Calculated properties

PBEsol predicts that the band of the Hf-O stretch of OH bonded to Hf (the lower in wavenumber of 2 such; one mode per cell) at the reacting site after the step Hf-O-H* + SiCl4 → Hf-O-SiCl3* + HCl (earlier: HfCl4 binds at O-H and loses Cl as HCl, then H2O replaces the grafted group's Cl with OH, releasing HCl (three times)) on α-cristobalite SiO2(101) with 4.9 single silanols per nm² (1.6 nm² cell) (remark: not checked against measurements; a dipole slope is far from the other methods'; the product may have lower forms; rough, from few k-points) has an infrared intensity (per cell, summed over both in-plane directions) of 120 km/mol.
r²SCAN+rVV10 predicts that the band of the Si-H stretch of SiH bonded to three Si (one mode per cell) at the reacting site after the step PH3(g) → PH2* + H* (at two neighbouring top atoms (bare Si and bare Si)) on otherwise H-terminated Si(111) (1.2 nm² surface cell) (remark: not checked against measurements; this method's intensities are noisy on Si and Ge, and weak ones by twofold or more; the product may have lower forms) has an infrared intensity (per cell, field normal to the surface) of 10 km/mol.
PBEsol gives the band of the symmetric N-C stretch of CH3 bonded to N (mixed with the rock of CH3 bonded to N; 2 modes per cell) at the reacting site after the step N-H* + HfCp(NMe2)3 → N-Hf(C5H5)(NMe2)2* + HNMe2 on (0001) surface of β-Si3N4 bearing 6.0 NH2 and 6.0 NH per square nanometer (1.5 nm² surface cell) (remark: not checked against measurements; the product may have lower forms) an infrared intensity (per cell, field normal to the surface) of 11 km/mol.